Computed values

SbNbO4 [Cmmm] by r2SCAN meta-GGA (remark: without LO-TO splitting) => highest-frequency Γ mode without LO–TO splitting 674 cm^-1
GaSe, two-dimensional crystal by MS2 => hole conductivity effective mass (directional harmonic mean) 3.211 m0
Li2Ga2SSe3 [P3m1] by optB88-vdW => E_f -0.64 eV/atom
NbTi3O8 [#12], (100)-plane biaxial strain: -1.2% by GFN1-xTB (tight binding) => mean atomic volume 9.3 Å³/atom
ordered AlP0.75As0.25 [#115], (001)-plane biaxial strain: +2.25% by mBJ => average electron effective mass 0.40 m0
InBNAs [#160] by MACE-MPA-0 (machine-learned potential) => E_f -0.05 eV/atom
ZrW2TaSi8 [#21] by DFT (PBE) => E_f -0.34 eV/atom
TaNbVN3 [#187], P-6m2 atomic arrangement with 0% mixed pairs by r2SCAN meta-GGA => ρ_calc 10.02 g/cc, average nearest-neighbor distance 2.168 Å, cell length a 2.890 Å, c lattice constant 16.82 Å